compound & space group & system & functional & remark & result \\
\hline
Ta$_{2}$Si (tantalum silicide) & I4/mcm & +1.6% strain applied along the [100] axis & r²SCAN+SOC & - & DOS near E$_{F}$ (about ±0.2 eV) 0.402 states/eV per atom \\
TaPdTe4 & Cm & +1% biaxial strain in the (100) plane & MGGAC & - & DOS near E$_{F}$ (about ±0.2 eV) 0.535 states/eV per atom \\
intermetallic Ti$_{2}$MoRh & Fm$\bar{3}$m & - & r²SCAN & - & DOS near E$_{F}$ (about ±0.2 eV) 0.887 states/eV per atom; Fermi-surface average of v$_{F}$ 3.729 10⁵ m/s \\
intermetallic Fe$_{3}$PtNi$_{4}$ & C2/m & -4.5% (010) biaxial strain, out-of-plane dimension fixed & TM & - & DOS near E$_{F}$ (about ±0.2 eV) 0.661 states/eV per atom; spin polarization around the Fermi energy -44.93 %; maximum local spin moment 2.688 Bohr magnetons \\
intermetallic Au$_{2}$CuSn & P4/mmm & - & DFT-LDA & - & DOS near E$_{F}$ (about ±0.2 eV) 0.308 states/eV per atom; Fermi-surface average of v$_{F}$ 10.23 10⁵ m/s \\
Lu2ScO2 & I4/mmm & - & WC & - & DOS near E$_{F}$ (about ±0.2 eV) 0.855 states/eV per atom \\
MnP-type NiSi & Pnma & +1.8% shear strain between [001] and [100] & r²SCAN & - & DOS near E$_{F}$ (about ±0.2 eV) 0.264 states/eV per atom; elastic strain energy 1.770 meV per atom; shear stress component 2.630 GPa \\
ordered Ge$_{0.375}$Sn$_{0.625}$ & Fmm2 & - & GGA-PBEsol & - & DOS near E$_{F}$ (about ±0.2 eV) 0.082 states/eV per atom \\
HfAuAg4 & F-43m & on the lattice of HfAuCu4 & r²SCAN & - & DOS near E$_{F}$ (about ±0.2 eV) 0.543 states/eV per atom \\
Hf$_{7}$AlN$_{2}$ (hafnium aluminum nitride) & Fm$\bar{3}$m & - & revTPSS & - & DOS near E$_{F}$ (about ±0.2 eV) 0.840 states/eV per atom \\
GeSi$_{8}$C & R3m & -1.5% strain applied along the [11$\bar{2}$0] axis & r²SCAN & - & DOS near E$_{F}$ (about ±0.2 eV) 0.045 states/eV per atom; elastic strain energy 2.063 meV per atom; uniaxial stress σ (positive in tension) -2.408 GPa \\
HfNbF$_{6}$ (hafnium niobium fluoride) & Fm$\bar{3}$m & - & r²SCAN & doubtful: a missing or small moment may come from starting with too little spin, or none & DOS near E$_{F}$ (about ±0.2 eV) 1.346 states/eV per atom \\
TaCo4Ge5 & P4/mmm & - & r²SCAN+rVV10 & - & DOS near E$_{F}$ (about ±0.2 eV) 0.356 states/eV per atom; spin polarization around the Fermi energy 3.67 %; maximum local spin moment 1.001 Bohr magnetons \\
Eu2MgZnAl6 & C222 & +3% biaxial strain in the (100) plane & GGA-PBEsol & doubtful & DOS near E$_{F}$ (about ±0.2 eV) 0.801 states/eV per atom \\
intermetallic TiAu$_{4}$ & I4/m & (001) biaxial strain, ε = -2% & HSE & doubtful: the average over energy may be far from the value at the Fermi level itself, and can even change the other way & DOS near E$_{F}$ (about ±0.2 eV) 0.406 states/eV per atom \\
LaPt3 & Pm-3m & - & OFR2 & - & DOS near E$_{F}$ (about ±0.2 eV) 0.579 states/eV per atom; Fermi-surface average of v$_{F}$ 4.549 10⁵ m/s \\